DFT-LDA predicts that Sn5PbSe8 (space group C2/m) (remark: doubtful: it includes the strain energy of another functional's geometry) has an energy of mixing from Sn3Se4 and Pb3Se4 in the R-3m structure of -2.551 meV/atom.

rVV10 gives SnPb2Se4 (tin lead selenide) (space group #8) (remark: doubtful: the cell and its end members may not have kept one structure) an energy of mixing from Sn3Se4 and Pb3Se4 in the R-3m structure of 14.32 meV/atom.